Computed values

MgGaAl(118) slab (space group I41/amd)
functional: r²SCAN
surface energy per unit area: 0.6 J/m^2

RbYO2(10-14) slab (space group R-3m)
functional: r²SCAN
surface energy per unit area: 0.6 J/m^2

HoSc2Fe9 (space group R-3m), (01-12) surface
functional: r²SCAN
surface energy per unit area: 2.0 J/m^2

Sc2VIr5B2(311) slab (space group P4/mbm)
functional: r²SCAN
surface energy per unit area: 2.2 J/m^2